Computed values

formula	symmetry	system	functional	remark	result
Ga_i in amorphous Al₃O₃N	-	Fermi level at mid-gap	r2SCAN+rVV10 on r2SCAN geometries	not checked against measurements; a learned potential made the glass	energetically favored charge state 1 e
silicon carbide	#216	Mo substituting for Si at the C core of a 90° Shockley partial, Burgers vector 1/6⟨112⟩, line along ⟨110⟩, glide plane (111), core structure: glide set, with the double-period reconstruction, one defect per 12.3 Å of line	HSE06 on r2SCAN geometries	not checked against measurements	ground-state charge of the core-segregated defect with EF at the middle of the band gap 0.00 e; equilibrium charge state q in the bulk for EF = E_VBM + Eg/2 1 e; ε(+1/0) − E_VBM,bulk at the core 0.95 eV; ε(0/-1) − E_VBM,bulk at the core 1.91 eV; charge transition level ε(+2/+1) in the bulk, relative to the VBM 0.61 eV; charge transition level ε(+1/0) in the bulk, relative to the VBM 1.27 eV
single Ca impurity in phosphosilicate glass at 1 P : 8 Si	-	Fermi level at mid-gap	DD-PBE0 on r2SCAN geometries	not checked against measurements; the glass is a bond-switching model; no lower charge was tried	energetically favored charge state 2 e
additional Ge atom dissolved in a-SiC:H (42% H)	-	Fermi level at mid-gap	r2SCAN+rVV10 on r2SCAN geometries	not checked against measurements; the glass is a bond-switching model; no lower charge was tried	energetically favored charge state 0.00 e
silicon	#227	N_i at the core of the vacancy-type Frank partial dislocation, Burgers vector 1/3⟨111⟩, line along ⟨110⟩, fault plane (111), core structure: 5/7 ring, with every atom fourfold, one defect per 15.4 Å of line	HSE06 on r2SCAN geometries	not checked against measurements	ground-state charge of the core-segregated defect with EF at the middle of the band gap 0.00 e; equilibrium charge state q in the bulk for EF = E_VBM + Eg/2 0.00 e; ε(+1/0) − E_VBM,bulk at the core 0.40 eV; ε(0/-1) − E_VBM,bulk at the core 0.81 eV; charge transition level ε(+1/0) in the bulk, relative to the VBM 0.52 eV; charge transition level ε(0/-1) in the bulk, relative to the VBM 0.87 eV
GaP	F-43m	In on Ga's site at the perfect screw dislocation, Burgers vector 1/2⟨110⟩, line along ⟨110⟩, core structure: glide set, reconstructed with a double period, one defect per 15.4 Å of line	HSE06 on r2SCAN geometries	not checked against measurements	ground-state charge of the core-segregated defect with EF at the middle of the band gap 0.00 e; equilibrium charge state q in the bulk for EF = E_VBM + Eg/2 0.00 e; ε(+2/0) − E_VBM,bulk at the core 0.44 eV; ε(0/-1) − E_VBM,bulk at the core 1.67 eV
Ir_i in amorphous Zn₂SiO₄	-	Fermi level at mid-gap	r2SCAN+rVV10 on r2SCAN geometries	not checked against measurements; a learned potential made the glass	energetically favored charge state 2 e
gallium arsenide	#216	substitutional Sn on the Ga site at a perfect screw dislocation, Burgers vector 1/2⟨110⟩, line along ⟨110⟩, core structure: glide set, reconstructed with a double period, one defect per 16.0 Å of line	HSE06 on r2SCAN geometries	not checked against measurements	ground-state charge of the core-segregated defect with EF at the middle of the band gap 1 e; equilibrium charge state q in the bulk for EF = E_VBM + Eg/2 1 e; ε(+1/0) − E_VBM,bulk at the core 0.80 eV; ε(0/-1) − E_VBM,bulk at the core 0.99 eV
additional Ir atom dissolved in a-SiC:H (42% H)	-	Fermi level at mid-gap	r²SCAN	not checked against measurements; the glass is a bond-switching model; no lower charge was tried	energetically favored charge state -1 e
carbon	#227	30° Shockley partial dislocation with an O interstitial, Burgers vector 1/6⟨112⟩, line along ⟨110⟩, glide plane (111), core structure: glide set, with its core atoms paired along the line, one defect per 10.1 Å of line	HSE06 on r2SCAN geometries	not checked against measurements	ground-state charge of the core-segregated defect with EF at the middle of the band gap 0.00 e; equilibrium charge state q in the bulk for EF = E_VBM + Eg/2 0.00 e
Mn_i in amorphous Al₂O₃	-	Fermi level at mid-gap	r2SCAN+rVV10 on r2SCAN geometries	not checked against measurements; a learned potential made the glass	energetically favored charge state 2 e
indium phosphide	#216	interstitial H at the core of the 90° Shockley partial dislocation with In core atoms, Burgers vector 1/6⟨112⟩, line along ⟨110⟩, glide plane (111), core structure: glide set, with the double-period reconstruction, one defect per 16.7 Å of line	HSE06 on r2SCAN geometries	not checked against measurements	ground-state charge of the core-segregated defect, Fermi level 64% of the gap above the valence band edge 1 e; lowest-formation-energy charge state in the bulk crystal, EF − EV = 64% of Eg 1 e; charge transition level ε(+1/-1) in the bulk, relative to the VBM 1.33 eV
an extra Sn atom in amorphous In2O3	-	Fermi level at mid-gap	PBEsol on r2SCAN geometries	not checked against measurements; a learned potential made the glass; the cell was lower at charge +3, which isn't counted	energetically favored charge state 4 e
Ga_i in amorphous HfO₂	-	Fermi level at mid-gap	r²SCAN	not checked against measurements; a learned potential made the glass	energetically favored charge state 3 e
Y_i in amorphous ZrO₂	-	Fermi level at mid-gap	HSE06 on r2SCAN geometries	not checked against measurements; a learned potential made the glass	energetically favored charge state 3 e
an extra Mg atom in amorphous SiOₓ with x = 1.75	-	Fermi level at mid-gap	r2SCAN+rVV10 on r2SCAN geometries	not checked against measurements; the glass is a bond-switching model; no lower charge was tried	energetically favored charge state 0.00 e
Co_i in amorphous Y₂O₃	-	Fermi level at mid-gap	PBEsol on r2SCAN geometries	not checked against measurements; a learned potential made the glass	energetically favored charge state 1 e
an extra Mg atom in amorphous ZrSiO4	-	Fermi level at mid-gap	HSE06 on r2SCAN geometries	not checked against measurements; a learned potential made the glass	energetically favored charge state 2 e
Sb interstitial in a-SiBCN with 8% H	-	Fermi level at mid-gap	PBEsol on r2SCAN geometries	not checked against measurements; the glass is a bond-switching model; the guest binds to a flaw of the glass in some cells; an electronic state is unsure	energetically favored charge state 0.00 e
La_i in amorphous SrTiO₃	-	Fermi level at mid-gap	HSE06 on r2SCAN geometries	not checked against measurements; a learned potential made the glass	energetically favored charge state 3 e
zinc telluride	#216	S substituting for Te at the Zn core of a 30° Shockley partial, Burgers vector 1/6⟨112⟩, line along ⟨110⟩, glide plane (111), core structure: glide set, unreconstructed, one defect per 17.3 Å of line	HSE06 on r2SCAN geometries	not checked against measurements	ground-state charge of the core-segregated defect with EF at the middle of the band gap 0.00 e; equilibrium charge state q in the bulk for EF = E_VBM + Eg/2 0.00 e
atomic Ca incorporated interstitially in silicon-rich a-SiN:H ([H] = 13 at.%)	-	Fermi level at mid-gap	r²SCAN	not checked against measurements; the glass is a bond-switching model; no lower charge was tried	energetically favored charge state 0.00 e
an extra Sn atom in amorphous Si4O5N2	-	Fermi level at mid-gap	r²SCAN	not checked against measurements; a learned potential made the glass; no lower charge was tried	energetically favored charge state 0.00 e
an extra Ni atom in amorphous Zr2Al2O7	-	Fermi level at mid-gap	HSE06 on r2SCAN geometries	not checked against measurements; a learned potential made the glass	energetically favored charge state 2 e
Ca_i in amorphous La₂O₃	-	Fermi level at mid-gap	r²SCAN	not checked against measurements; a learned potential made the glass	energetically favored charge state 2 e
AlN	P63mc	interstitial O at the threading edge (a-type) dislocation, Burgers vector 1/3⟨11-20⟩, line along [0001], glide plane (1-100), core structure: 4 ring, one defect per 10.0 Å of line	HSE06 on r2SCAN geometries	not checked against measurements	ground-state charge of the core-segregated defect with EF at the middle of the band gap -1 e; equilibrium charge state q in the bulk for EF = E_VBM + Eg/2 0.00 e; ε(+1/-1) − E_VBM,bulk at the core 2.29 eV; charge transition level ε(+3/+2) in the bulk, relative to the VBM 0.32 eV; charge transition level ε(+2/0) in the bulk, relative to the VBM 1.78 eV; charge transition level ε(0/-2) in the bulk, relative to the VBM 3.32 eV
Y_i in amorphous TiO₂	-	Fermi level at mid-gap	r2SCAN+rVV10 on r2SCAN geometries	not checked against measurements; a learned potential made the glass	energetically favored charge state 3 e
extra Au atom in fluorosilicate glass (SiOF) with 7% F	-	Fermi level at mid-gap	r²SCAN	not checked against measurements; the glass is a bond-switching model	energetically favored charge state 0.00 e
Mo_i in amorphous ZrO₂	-	Fermi level at mid-gap	DD-PBE0 on r2SCAN geometries	not checked against measurements; a learned potential made the glass	energetically favored charge state 4 e
an extra Sn atom in amorphous SiO2 with one OH group to six Si	-	Fermi level at mid-gap	DD-PBE0 on r2SCAN geometries	not checked against measurements; the glass is a bond-switching model; no lower charge was tried	energetically favored charge state 2 e
K_i in amorphous SnO₂	-	Fermi level at mid-gap	PBEsol on r2SCAN geometries	not checked against measurements; a learned potential made the glass	energetically favored charge state 1 e
aluminum arsenide	#216	C substituting for As at the Al core of a 30° Shockley partial, Burgers vector 1/6⟨112⟩, line along ⟨110⟩, glide plane (111), core structure: glide set, with its core atoms paired along the line, one defect per 16.1 Å of line	HSE06 on r2SCAN geometries	not checked against measurements	ground-state charge of the core-segregated defect with EF at the middle of the band gap 1 e; equilibrium charge state q in the bulk for EF = E_VBM + Eg/2 -1 e